Simulation summary

Crystal & Space group & Method & Specific surface energy [J/m^2] \\
\hline
orthorhombic uranium rhodium phosphide U3Rh4P4(0 1 3) surface & Immm & r²SCAN & 1.4 \\